Cu4GeTe5 in R-3m; r2SCAN+rVV10 (remark: doubtful: it includes the strain energy of another functional's geometry); formation energy 0.02 eV per atom
Au8Ba2Bi3Sb in Pm; vdW-DF3-opt2 (remark: doubtful: it includes the strain energy of another functional's geometry); formation energy -0.28 eV per atom
Ti5MoRu4 in P4/mmm; DFT-HSE06; formation energy -0.81 eV per atom
Ag2B2SSe3 in P1, ordering with P1 symmetry, 42% of pairs unlike; DFT-HSE06; formation energy -0.20 eV per atom
Th2FeSnN2As2 in P-4m2; rSCAN; formation energy -1.06 eV per atom
CoFeAs in F-43m; DFT-PBEsol; formation energy -0.04 eV per atom
FeRh7 in I4/mmm; PET-OMat-S (machine-learned potential); formation energy -0.02 eV per atom
As2PTe3 in P-3m1; rev-vdW-DF2; formation energy 0.07 eV per atom